Simulation summary

Mo2SeTe3 (P-3m1), neutral O interstitial defect, 36-atom supercell, referenced to the pure elements
functional: LDA
remark: doubtful: it includes the strain energy of another functional's geometry
defect formation enthalpy ΔH_f: -1.33 eV

Ge3Si5 (Pmm2), neutral Si-on-Ge antisite defect (site 2 of 3), 32-site supercell, μ_Ge at the Ge-rich limit
functional: vdW-DF-C09
remark: doubtful: it includes the strain energy of another functional's geometry
defect formation enthalpy ΔH_f: -0.09 eV